According to HSE06 hybrid DFT, an O vacancy near the interface of SiO2 on Si3N4 (model 2) (4.2 Å into the amorphous SiO2 from interface 1, at a site bonded to 2 Si) (remark: one site in one model) has a net spin moment, q = +1 of 1 μ_B, a nearest Si–Si spacing across the vacancy for q = +1 of 4.04 Å and a highest Hirshfeld atomic spin density, on Si, q = +1 of 0.67 μ_B.
At the HSE06 hybrid DFT level, O-vacancy defect near the interface between HfSiO<sub>4</sub> and Si(001) (5.6 Å into the amorphous HfSiO4 from interface 1, the upper (001) face of Si against HfSiO4, at a site bonded to 1 Hf + 1 Si) (remark: one site in one model) shows a net spin moment, q = +2 of 0.00 μ_B and a smallest Si-Hf spacing across the vacancy for defect charge +2 of 4.75 Å.
According to HSE06 hybrid DFT, the nitrogen-vacancy–fluorine complex near the interface of Al<sub>2</sub>O<sub>3</sub>-capped GaN(0001) (4.1 Å into the GaN from interface 1, the Ga face, (0001), of GaN against Al2O3) (remark: one site in one model) has a net spin moment, q = +1 of 1 μ_B, a length of the shortest bond formed by the F atom, with Ga, charge state +1 of 2.028 Å, a net atomic charge on the F atom from IAO population analysis, charge state +1 of -0.43 e and a highest Hirshfeld atomic spin density, on Ga, q = +1 of 0.31 μ_B.
At the HSE06-D3(BJ) on r²SCAN+rVV10 geometries level, one O atom on free-standing graphene with a single C vacancy whose 3 rim atoms are replaced by N (where it lands) shows a total magnetization of 1 μ_B.
According to HSE06 hybrid DFT, a near-interfacial C_i defect in the Al<sub>2</sub>O<sub>3</sub>-on-4H-SiC(0001) structure (4.4 Å into the amorphous Al2O3 from interface 2, the C face, (000-1), of 4H-SiC against Al2O3, bonded to 1 Al + 2 O at charge +2, bonded to 3 Al + 1 O at charge -2) (remark: one site in one model; the defect moves or rebonds away from this site) has a net spin moment, q = -2 of 0.00 μ_B, a length of the shortest bond formed by the C atom, with O, charge state -2 of 1.583 Å and a net atomic charge on the C atom from IAO population analysis, charge state -2 of -0.77 e.
At the HSE06 hybrid DFT level, a Ge dangling bond (backed by three Ge) near the interface of GeO2 on Ge(111) (0.8 Å into the Ge from interface 2) (remark: one site in one model) shows a net spin moment, q = 0 of 1 μ_B, a closest-neighbor bond length of the Ge atom, to another Ge, charge state 0 of 2.440 Å, a net atomic charge on the Ge atom from IAO population analysis, charge state 0 of 0.10 e and a highest Hirshfeld atomic spin density, on Ge, q = 0 of 0.53 μ_B.
According to HSE06 hybrid DFT, substitutional C on an O site with added H near the amorphous HfO<sub>2</sub>/amorphous InGaZnO<sub>4</sub> interface (3.1 Å into the amorphous InGaZnO4 from interface 1) (remark: one site in one model; the passivant doesn't stay bonded at the defect; its depth differs with its charge) has a net spin moment, q = +5 of 0.00 μ_B.
According to HSE06 hybrid DFT, oxygen interstitial near the heterointerface of an amorphous Al<sub>2</sub>O<sub>3</sub> film on amorphous InGaZn<sub>4</sub>O<sub>7</sub> (0.1 Å into the amorphous Al2O3 from interface 1, bonded to 2 O at charge +2, bonded to 2 Al + 3 Zn at charge -2) (remark: one site in one model; its depth differs with its charge) has a net spin moment, q = +2 of 0.00 μ_B, a closest-neighbor bond length of the O atom, to another O, charge state +2 of 1.414 Å and a net atomic charge on the O atom from IAO population analysis, charge state +2 of -0.02 e.
According to HSE06 hybrid DFT, interstitial O near the interface of amorphous HfO2 on amorphous Al2O3 (1.7 Å into the amorphous Al2O3 from interface 1, bonded to 2 Al + 1 Hf at charge +2, bonded to 3 Al at charge -2) (remark: one site in one model) has a net spin moment, q = 0 of 0.00 μ_B, a closest-neighbor bond length of the O atom, to another O, charge state 0 of 1.411 Å and a net atomic charge on the O atom from IAO population analysis, charge state 0 of -0.47 e.
According to HSE06 hybrid DFT, an H interstitial near the Si<sub>3</sub>N<sub>4</sub>/GaN(1-100) interface (0.8 Å into the amorphous Si3N4 from interface 2, bonded to 1 N at charge +1, bonded to 1 Ga + 1 Si at charge -1) (remark: one site in one model) has a net spin moment, q = 0 of 1 μ_B, a length of the shortest bond formed by the H atom, with Si, charge state 0 of 1.458 Å, a net atomic charge on the H atom from IAO population analysis, charge state 0 of -0.18 e and a highest Hirshfeld atomic spin density, on N, q = 0 of 0.61 μ_B.
According to HSE06 hybrid DFT, nitrogen on the oxygen site near the interface of a-HfO<sub>2</sub> on a-InGaZn<sub>4</sub>O<sub>7</sub> (2.9 Å into the amorphous InGaZn4O7 from interface 2, at a site bonded to 1 Ga + 3 Zn) (remark: one site in one model; its depth differs with its charge) has a net spin moment, q = +3 of 0.00 μ_B, a length of the shortest bond formed by the N atom, with O, charge state +3 of 1.421 Å and a net atomic charge on the N atom from IAO population analysis, charge state +3 of -0.44 e.
At the HSE06 hybrid DFT level, vacant O site near the boundary between HfO<sub>2</sub> and GaN(0001) (1.5 Å into the amorphous HfO2 from interface 2, the N face, (000-1), of GaN against HfO2, at a site bonded to 3 Hf) (remark: one site in one model) shows a net spin moment, q = -1 of 1 μ_B, a nearest Hf–Hf spacing across the vacancy for q = -1 of 2.97 Å and a highest Hirshfeld atomic spin density, on Hf, q = -1 of 0.46 μ_B.
According to HSE06 hybrid DFT, an O vacancy near the interface in ZrO<sub>2</sub>/SiO<sub>2</sub>/Si(001) (0.8 Å into the amorphous SiO2 from interface 3, the second interface of SiO2 with ZrO2, at a site bonded to 1 Si + 2 Zr) (remark: one site in one model) has a net spin moment, q = +1 of 1 μ_B, a nearest Zr–Zr spacing across the vacancy for q = +1 of 3.23 Å and a highest Hirshfeld atomic spin density, on Zr, q = +1 of 0.50 μ_B.
According to HSE06 hybrid DFT, Ga_As point defect near the interface of a coherent In<sub>0.5</sub>Ga<sub>0.5</sub>As epilayer on InP(001) (6.7 Å into the In0.5Ga0.5As from interface 1, at a site bonded to 2 Ga + 2 In) (remark: one site in one model) has a net spin moment, q = -2 of 0.00 μ_B, a closest-neighbor bond length of the Ga atom, to another Ga, charge state -2 of 2.394 Å and a net atomic charge on the Ga atom from IAO population analysis, charge state -2 of -0.46 e.
At the HSE06+D3(BJ) level, a complex of added H and an O dangling bond (two Hf nearest neighbors) in the vicinity of the a-HfO<sub>2</sub>/single-layer WS<sub>2</sub> interface (1.2 Å into the amorphous HfO2 from interface 2) (remark: one site in one model) shows a net spin moment, q = 0 of 0.00 μ_B.
According to HSE06 hybrid DFT, an O atom in an interstitial position near the boundary between orthorhombic Hf<sub>0.5</sub>Zr<sub>0.5</sub>O<sub>2</sub>(100) and amorphous SiO<sub>2</sub> (0.4 Å into the orthorhombic Hf0.5Zr0.5O2 from interface 2, bonded to 1 Hf + 1 Si + 1 Zr at charge +2, bonded to 1 Hf + 1 Si + 1 Zr at charge -2) (remark: one site in one model; the defect moves or rebonds away from this site) has a net spin moment, q = -1 of 1 μ_B, a length of the shortest bond formed by the O atom, with Si, charge state -1 of 1.706 Å, a net atomic charge on the O atom from IAO population analysis, charge state -1 of -0.82 e and a highest Hirshfeld atomic spin density, on O, q = -1 of 0.60 μ_B.
According to HSE06 hybrid DFT, V_Si + 3 H near the Si<sub>4</sub>O<sub>5</sub>N<sub>2</sub>/Si(001) interface (3.4 Å into the Si from interface 1) (remark: one site in one model) has a net spin moment, q = -1 of 0.00 μ_B.
At the r²SCAN+rVV10 level, Cl/1H-MoS<sub>2</sub> (one Cl atom, free-standing monolayer, one top-side V_S) (at the transition state for passing through) (remark: bonds of the sheet break open; new bonds form within the sheet; the guest pulls one of the sheet's atoms from its place) shows a total magnetization of 1 μ_B, a max. antiparallel local moment (PAW sphere, absolute value) of 0.13 μ_B and a largest on-site moment in the PAW sphere, magnitude of 0.80 μ_B.
At the HSE06 hybrid DFT level, an N vacancy complexed with H near the interface of coherently strained Al<sub>0.25</sub>Ga<sub>0.75</sub>N on GaN(0001) (1.6 Å into the Al0.25Ga0.75N from interface 2, the N face, (000-1), of GaN against Al0.25Ga0.75N) (remark: one site in one model; the passivant doesn't stay bonded at the defect) shows a net spin moment, q = +2 of 0.00 μ_B and a net atomic charge on the H atom from IAO population analysis, charge state +2 of -0.20 e.
At the HSE06 hybrid DFT level, an O vacancy with 2 N in place of 2 O beside it near the interface of SiO2 on the polar faces of GaN (0.7 Å into the amorphous SiO2 from interface 1, the Ga face, (0001), of GaN against SiO2) (remark: one site in one model; involves a charge at which two N have bonded as N2 or its anion; its depth differs with its charge) shows a net spin moment, q = +3 of 1 μ_B and a highest Hirshfeld atomic spin density, on N, q = +3 of 0.56 μ_B.
According to HSE06 hybrid DFT, substitutional N on an O site with added H near the amorphous SiO<sub>2</sub>/amorphous InGaZnO<sub>4</sub> interface (6.5 Å into the amorphous InGaZnO4 from interface 1) (remark: one site in one model; the passivant doesn't stay bonded at the defect) has a net spin moment, q = +6 of 0.00 μ_B.
At the HSE06 hybrid DFT level, a Si vacancy with added H near the interface of SiO2 on 4H-SiC(11-20) (2.3 Å into the 4H-SiC from interface 1) (remark: one site in one model; the passivant doesn't stay bonded at the defect; the defect moves or rebonds away from this site; its rebonding leaves an atom further out short of a bond; its depth differs with its charge) shows a net spin moment, q = 0 of 1 μ_B, a length of the shortest bond formed by the H atom, with O, charge state 0 of 0.971 Å, a net atomic charge on the H atom from IAO population analysis, charge state 0 of 0.39 e and a highest Hirshfeld atomic spin density, on C, q = 0 of 0.46 μ_B.
According to r²SCAN+rVV10, a single Si atom on free-standing monolayer 1H-WS<sub>2</sub> with two S vacancies, one per face, as close together as possible (at the transition state for passing through) (remark: bonds of the sheet break open) has a total magnetization of 0.00 μ_B.
At the r²SCAN+rVV10 level, one P atom on free-standing monolayer h-BN with a six-atom hole (one ring) whose 6 rim atoms each carry one H (where it lands) shows a total magnetization of 1 μ_B.